formula; space group; method; result
Ir2TiBa3O9; P6_3/mmc; r²SCAN; "worst-axis ρ0λ 144 ×10⁻¹⁶ Ω m²; current spin polarization -100 %"
Ti4N3; C2/m; r²SCAN; worst-axis ρ0λ 18.5 ×10⁻¹⁶ Ω m²
β-NiZrH; Cmcm; r²SCAN; worst-axis ρ0λ 32.1 ×10⁻¹⁶ Ω m²
FeScP; P-62m; r²SCAN; "worst-axis ρ0λ 57.4 ×10⁻¹⁶ Ω m²; current spin polarization 1 %"
Ga11RhLa; C2/m; r²SCAN; worst-axis ρ0λ 21.3 ×10⁻¹⁶ Ω m²
Au4Pd2La; I4/mmm; r²SCAN; worst-axis ρ0λ 34.9 ×10⁻¹⁶ Ω m²
Ga2Au2HfSc; P-6m2; r²SCAN; worst-axis ρ0λ 25.3 ×10⁻¹⁶ Ω m²
Ga2Pd2Mg3; R-3m; r²SCAN; worst-axis ρ0λ 59.4 ×10⁻¹⁶ Ω m²
Al2Pd3Hf3; P6_3/mcm; r²SCAN; worst-axis ρ0λ 30.1 ×10⁻¹⁶ Ω m²
AlIn5Rh6; Cmmm; r²SCAN; worst-axis ρ0λ 16.2 ×10⁻¹⁶ Ω m²
Sn3PtLa; Cmmm; r²SCAN; worst-axis ρ0λ 82.7 ×10⁻¹⁶ Ω m²
Ta2CTeS; P3m1; r2SCAN+rVV10; worst-axis ρ0λ 410 ×10⁻¹⁶ Ω m²
Pd3CaB; P2_1/m; r²SCAN; worst-axis ρ0λ 36.2 ×10⁻¹⁶ Ω m²
LaZrTi; P4/nmm; r²SCAN; worst-axis ρ0λ 21.3 ×10⁻¹⁶ Ω m²
Mo4Y2Si3C3; C2/c; r²SCAN; worst-axis ρ0λ 38.9 ×10⁻¹⁶ Ω m²
Al2Ni5Zr; I4/mmm; r²SCAN; worst-axis ρ0λ 31.1 ×10⁻¹⁶ Ω m²
Zn15Cu4Pd; P4/mmm; r²SCAN; worst-axis ρ0λ 10.9 ×10⁻¹⁶ Ω m²
Ru3Zr5; P4/mmm; r²SCAN; worst-axis ρ0λ 50.9 ×10⁻¹⁶ Ω m²
AuPd8P2; C2/m; r²SCAN; worst-axis ρ0λ 17.4 ×10⁻¹⁶ Ω m²
Ag3Sr6Ge5; Cm; r²SCAN; worst-axis ρ0λ 169 ×10⁻¹⁶ Ω m²
SrCu4Si; Cmmm; r²SCAN; worst-axis ρ0λ 15.8 ×10⁻¹⁶ Ω m²
AuPd4La2Si3; P-4m2; r²SCAN; worst-axis ρ0λ 24.8 ×10⁻¹⁶ Ω m²
Zr4Hf2C3Sb3; C2/c; r²SCAN; worst-axis ρ0λ 23.3 ×10⁻¹⁶ Ω m²
Ca5Ag2; C2/c; r²SCAN; worst-axis ρ0λ 22.2 ×10⁻¹⁶ Ω m²